Simulation summary

In-Ga-Zn oxide (amorphous, 4:2:3 metal atomic ratio), In atom (neighbours O at 2.13, 2.14, 2.15, 2.24, 2.25 and 2.41 Å; nearest metal Ga at 3.04 Å), no defects, quench #6 by HSE06 ΔSCF on r2SCAN geometries (remark: not checked against measurements; a learned potential made the glass) -> core-level In 3d binding-energy shift (relative to its element's mean in the defect-free film) 0.30 eV
rutile GeO2 [P42/mnm], As on Ge's site next to F on O's site, in its lowest form at each charge by hybrid DFT (HSE06) (remark: the pair may not be bound; not checked against measurements) -> change in formation energy at a hydrostatic volume change of -1.5% (charge +2, Fermi level at the valence band top) 59 meV, change in formation energy at a hydrostatic volume change of +1.5% (charge +2, Fermi level at the valence band top) -67 meV, change in formation energy at -2% biaxial strain in the (001) plane (charge +2, Fermi level at the valence band top) 108 meV, change in formation energy at +2% biaxial strain in the (001) plane (charge +2, Fermi level at the valence band top) -242 meV, change in formation energy at -1% strain under uniaxial stress along [100] (charge +2, Fermi level at the valence band top) 8 meV, change in formation energy at +1% strain under uniaxial stress along [100] (charge +2, Fermi level at the valence band top) -39 meV
2H-MoSe2 [P6_3/mmc], hydrogen interstitial, atoms exchanged with reservoirs of the pure elements by rev-vdW-DF2 with HSE06 band edges (remark: not checked against measurements) -> formation energy with Fermi level in mid gap 0.79 eV, most stable charge with Fermi level in mid gap 1 e
fcc Ir [Fm-3m], P on Ir's site by RPBE (remark: the same calculation in PBEsol missed its lab check) -> relaxation volume 0.1 Å³, slope of the formation energy with tensile biaxial strain in the (111) plane -3 meV/%, slope of the formation energy with tensile strain under uniaxial stress along [100] (minimum over orientations) -24 meV/%, slope of the formation energy with tensile strain under uniaxial stress along [100] (maximum over orientations) 11 meV/%
P_Si substitutional defect at the (011) twin boundary of MnP-type NiSi, with 3.01 solute atoms per square nanometre by LAK + Landauer transport (remark: the same calculation in r2SCAN missed its lab check on pure metals' clean boundaries; may not be converged) -> specific resistance added to the clean boundary's 0.010 fΩ m², specific resistance 1.90 fΩ m², mean electron reflection probability 51.5 %, Landauer conductance per area 0.2715 ×10¹⁵ S/m²
gas-phase reaction TiCl3 → TiCl2 + Cl by a collision-limit estimate on ωB97M(2)//PBE0-D3(BJ) with Lindemann falloff (remark: not checked against measurements) -> log10 of an upper bound on the rate constant in s⁻¹ (300 °C, in 100 Pa of N2) -25.4
amorphous indium-gallium oxide (1:2 In:Ga), Ga atom (neighbours O at 1.82, 1.83 and 1.88 Å; nearest metal Ga at 3.03 Å; 1.87 Å from the defect) with the most spin in its sphere at an O vacancy (charge +1; the missing O was bonded to 2 In and 1 Ga; nearest metals Ga at 1.9 Å, In at 2.1 Å, In at 2.4 Å, Ga at 3.0 Å and Ga at 3.4 Å) by DFT (r2SCAN) (remark: not checked against measurements; a learned potential made the glass; this method's Ga and In couplings were 30 to 70% too small in two measured radicals; the isotropic part lacks core polarization; this form is never the stable one in HSE06) -> isotropic ⁶⁹Ga hyperfine coupling 955 MHz, principal ⁶⁹Ga hyperfine value (smallest in size) 904 MHz, principal ⁶⁹Ga hyperfine value (middle in size) 909 MHz, principal ⁶⁹Ga hyperfine value (largest in size) 1051 MHz
α-As2Te3 [C2/m], substitutional hydrogen impurity at the tellurium site, 4i site, CN = 3 (As), d_avg = 2.80 Å, optimal growth limit for incorporation, with μ_H − μ_H(elemental) = -0.71 eV and μ_Te − μ_Te(elemental) = -0.01 eV by r2SCAN+rVV10 with HSE06 band edges (remark: a lower state may be missing; not checked against measurements) -> formation energy with Fermi level at valence band top (charge +1) 1.22 eV, formation energy with Fermi level at valence band top (charge 0) 1.85 eV, formation energy with Fermi level at valence band top (charge -1) 2.39 eV, formation energy with Fermi level in mid gap 1.60 eV
zincblende GeSi, substitutional magnesium impurity at the silicon site by DD-RSH-CAM -> highest stable charge 0.00 e
AlH3(N(CH3)3) adsorbed on Al-terminated θ-CuAl2(001) precovered with 2.2 acac per nm², 1.83 nm² cell, acac: acetylacetonate by r2SCAN+rVV10//rev-vdW-DF2 (remark: the same calculation in rev-vdW-DF2 missed its lab check on clean surfaces; the surface itself rearranges; the layer rearranges into a higher form than its reference, and a lower one may exist; the layer has a lower arrangement that the search missed; the clean surface's cell may differ in width) -> change in adsorption energy from the clean surface (positive if weaker) 0.42 eV
Sr-Ge co-doped wurtzite GaN with 12.5% Sr and 12.5% Ge on the cation sites, fully relaxed, single Ga36Sr6Ge6N48 SQS, single domain by DFT-LDA (remark: not checked against measurements) -> piezoelectric constant e33 0.80 C/m², piezoelectric constant e31 -0.35 C/m², piezoelectric constant e15 -0.34 C/m², piezoelectric constant e31,f of a clamped film -0.61 C/m²
gaseous Rh(hfac)(C2H4), name: (ethylene)(hexafluoroacetylacetonato)rhodium by ωB97M-V//ωB97X-D3(BJ) -> electronic energy of the triplet relative to the singlet 0.32 eV
the second transition state in the aqueous cleavage of the Al-N bond of [Al(OH)3-NH2]⁻ (a cluster model of AlN in an alkali) by F⁻, 3 further explicit waters, etchant at 1 mol/L, a path on which the metal first binds the new group; at this point: Al-N breaks by B3LYP-D4/C-PCM (remark: continuum solvation is poor at so high a charge) -> Al-N distance (bond to the leaving group) 2.780 Å, magnitude of the imaginary frequency 109 cm-1
an O vacancy near the interface of SiO2 on GaN(1-100), 1.4 Å into the amorphous SiO2 from interface 2, at a site bonded to 2 Si by HISS (remark: one site in one model; the same calculation in HSE06 missed its lab check) -> transition level above valence band of GaN (+2/0) 1.95 eV
B2H6 adsorbate on OH/NH-terminated β-Si3N4(0001) (6.0 OH nm⁻², 6.0 NH nm⁻²), molecular adsorbate, areal density 0.67 nm⁻² by r2SCAN+rVV10 (remark: not checked against measurements; the surface is metastable, as it has a lower form) -> adsorption energy (negative if bound) -0.30 eV
an isolated pair of neutral Y and Te atoms, lowest electronic state found, relative to the separate atoms by scalar-relativistic PBE0 (remark: not checked against measurements) -> interaction energy (0.35 Å apart) 8060.1 eV, interaction energy (0.4 Å apart) 5536.6 eV, interaction energy (0.45 Å apart) 3947.0 eV, interaction energy (0.5 Å apart) 2921.1 eV, interaction energy (0.6 Å apart) 1697.2 eV, interaction energy (0.7 Å apart) 1008.6 eV
Mo (110), bare, inhibitor layer of octylphosphonic acid (bound by OctPO3H2 → PC8H18O3* + ½ H2), 1.54 nm² supercell by r2SCAN+rVV10 (remark: this method missed its lab check on layers' densities and losses) -> saturation coverage (until sites run out or further molecules gain over 2.0 eV less than the first) 5.9 molecules per nm²
one Li atom on free-standing pristine monolayer 1H-MoS2, at 2% biaxial tension, relaxed adsorption geometry by r2SCAN+rVV10 -> Bader charge of Li 0.91 e, shortest Li-S distance 2.40 Å, shortest Li-Mo distance 3.00 Å
thin melt-and-quench SiC overlayer on the (110) surface of bcc W, 44 atoms/nm² layer, averaged over 2 samples, 114 Å² surface cell by PBEsol + Boltzmann transport (remark: the same calculation in r2SCAN missed its lab check; a learned potential made the layer) -> diffuseness 1 - p of electron scattering (share of drift momentum lost, 0 if specular) 0.694, added resistivity times thickness per surface of a thick film (averaged over current directions) 9.32 μΩ cm nm, added resistivity times thickness per surface of a thick film (current along [001]) 11.47 μΩ cm nm, added resistivity times thickness per surface of a thick film (current along [1-10]) 7.16 μΩ cm nm
SnO2 (P42/mnm) with W on 2.08% of the Sn sites (5.7×10²⁰ cm⁻³), periodic array of neutral dopants, at the undoped r2SCAN lattice, no spin-orbit coupling by TASK on r2SCAN geometries (remark: not checked against measurements; dopant states pin the Fermi level, so the carrier count is an estimate) -> Fermi level above the conduction band edge (undoped host with as many electrons in rigid bands) 0.723 eV, density of states at the Fermi level (undoped host with as many electrons in rigid bands) 1.1e+21 per eV per cm³
oxygen vacancy with incorporated nitrogen near the interface between amorphous HfO2 and the amorphous InGaZn4O7 beneath it, in the amorphous HfO2, 0.2 Å away from interface 1 by hybrid DFT (HSE06) (remark: one site in one model; the defect moves or rebonds away from this site; a lower structure may be missing; not checked against measurements) -> binding energy (positive if bound) relative to a free N atom (Fermi level at the CBM of amorphous InGaZn4O7) 1.84 eV
interstitial O in amorphous In-Ga-O with an In/Ga atomic ratio of 1/5, at a site where it rests at charge 0 as a peroxide ion, with O bonded to Ga at 1.89 Å, In at 2.19 Å, and O bonded to Ga at 1.92 Å, Ga at 1.99 Å, Fermi level at the conduction band minimum, against ½O2 by HISS (remark: a learned potential made the glass; not checked against measurements, and a related check on crystals missed; one site in one model) -> formation energy (charge 0) 1.02 eV, formation energy (charge -2) -2.48 eV
α-TeO2 [P41212], P on Te's site by r2SCAN with HSE06 band edges (remark: a charge may not be stable; this method missed its lab check on levels) -> zero phonon line (hole capture at charge -1) 2.46 eV, relaxation energy (hole capture at charge -1) 0.78 eV, mean phonon energy (hole capture at charge -1) 56 meV, classical barrier to nonradiative capture (hole capture at charge -1) 0.92 eV, emission width at 300 K (hole capture at charge -1) 0.55 eV
densified amorphous SiO2 network, one Xe atom, saddle-point configuration at one amorphous cell's Si7O7 ring bottleneck, nearest atom 1.89 Å from the center in the gas-free matrix, minimum penetrant–matrix distance Xe–O 2.73 Å by r2SCAN+rVV10 (remark: the glass is a bond-switching model) -> harmonic wavenumber of the guest with the glass held still (highest mode) 190 cm-1, harmonic wavenumber of the guest with the glass held still (2nd highest mode) 150 cm-1